Simulation summary

Calculations on cubic BN (F-43m) doped with Ge on 1.56% of the N sites (1.3×10²¹ cm⁻³) (periodic array of neutral dopants, at the undoped r2SCAN lattice, site symmetry 3m, no spin-orbit coupling) with r2SCAN (remark: not checked against measurements; another form is close in energy, and other methods may prefer it) yield a computed mean energy of the lowest minority-spin Ge p level in the gap (above the valence band edge) of 1.81 eV, a computed bottom of the lowest minority-spin Ge p level in the gap (above the valence band edge) of 1.64 eV, a computed top of the lowest minority-spin Ge p level in the gap (above the valence band edge) of 2.05 eV, a filling of the lowest minority-spin Ge p level in the gap of 100 % and a share on Ge of the lowest minority-spin Ge p level in the gap of 35 %.